DFT results

ZrSn2F8 [C2/m], +2.4% isotropic strain within the (001) plane
functional: HSE06
calculated VBM–CBM gap: 5.15 eV

VTa2C3 [P-3m1]
functional: r2SCAN
calculated VBM–CBM gap: 0.00 eV

Ni2Te [Cmcm], +1.5% biaxial strain parallel to (010), zero out-of-plane strain
functional: HSE06
calculated VBM–CBM gap: 0.00 eV

CsCo2P2 [I4/mmm], +0.8% uniaxial strain along [001]
functional: PBEsol+DMFT
calculated VBM–CBM gap: 0.00 eV

ZnFe6Ge [P4/mmm]
functional: r2SCAN+rVV10
calculated VBM–CBM gap: 0.00 eV

SnSi2 [C2/m], with the lattice vectors of GeSi2
functional: HSE06
calculated VBM–CBM gap: 0.48 eV

VTe2 [P-6m2], +2% isotropic strain within the (0001) plane
functional: rVV10
calculated VBM–CBM gap: 0.00 eV

Mg2AgInSe4 [I-42m], at 2 GPa
functional: r2SCAN0
calculated VBM–CBM gap: 3.23 eV

MgGeP2 [P-4m2]
functional: TASK
calculated VBM–CBM gap: 1.08 eV
experiment: MgGeP2 (sphalerite, F-43m): band gap 2.0 eV

Ga2ZnSiN4 [I-42m]
functional: r2SCAN
calculated VBM–CBM gap: 3.00 eV

AuNb2C [R-3m], +1% isotropic strain within the (10-10) plane
functional: HSE06
calculated VBM–CBM gap: 0.00 eV

MoBr3 [C2/m]
functional: LC-ωPBE
calculated VBM–CBM gap: 8.84 eV

Zn4AgZr [F-43m]
functional: PBEsol
calculated VBM–CBM gap: 0.00 eV

AlTa2 [I4/mmm]
functional: HSE06
calculated VBM–CBM gap: 0.00 eV
experiment: AlTa2 (P42/mnm): band gap 0 eV (metallic, no gap)

CdMgSTe [R3m], +2% isotropic strain within the (0001) plane
functional: MS1
calculated VBM–CBM gap: 1.41 eV

δ-Ni2Al3, +2.25% shear, axes [0001] and [11-20]
functional: HSE06
calculated VBM–CBM gap: 0.00 eV

ZnMg4S2Se3 [Imm2], -1.5% isotropic strain within the (001) plane
functional: r2SCAN+D4
calculated VBM–CBM gap: 3.24 eV

Cs2AgRhCl6 [Fm-3m]
functional: HSE06
calculated VBM–CBM gap: 2.32 eV

Cu2HgBr2ClI [P1]
functional: HSE06
calculated VBM–CBM gap: 1.75 eV

Ni3CoFe [Cm]
functional: r2SCAN+rVV10
calculated VBM–CBM gap: 0.00 eV

Ag3MnS4 [I-42m]
functional: WC
calculated VBM–CBM gap: 0.00 eV

chalcopyrite AlAgS2, at 1.5 GPa
functional: r2SCANh
calculated VBM–CBM gap: 3.25 eV
experiment: AlAgS2 (chalcopyrite, I-42d) at ambient pressure: band gap 3.13 eV

SnTiO4 [I-4m2]
functional: r2SCAN
calculated VBM–CBM gap: 2.77 eV

Y2LaK3Te6 [C2/m]
functional: PBEsol
calculated VBM–CBM gap: 1.28 eV